formula; system; theory; remark; core-level Se 3d5/2 binding-energy shift (relative to Se bonded to 2 Si in gaseous Se(SiMe3)2) [eV]; final-state (screening) part of the Se 3d5/2 shift (relative to Se bonded to 2 Si in gaseous Se(SiMe3)2) [eV]
silanol-terminated SiO2 (α-cristobalite, (101) face) with 4.9 single ≡Si–OH sites per nm²; "Se atom (in C3H9ClSbSeSi; bonded to Si and Sb; accepting an H bond from O) of the adsorbed product of the step O-SbCl2* + Se(SiMe3)2 → O-SbCl(Se(SiMe3))* + SiMe3Cl (earlier: SbCl3 binds at O-H and loses Cl as HCl), adsorbed at a surface density of 0.61 × 10¹⁴ per cm²"; r2SCAN ΔSCF on r2SCAN+rVV10 geometries; "not checked against measurements; the product may have lower forms; less sure, as electrons probably drifted into a level that the hole pulls down"; 0.02; -0.92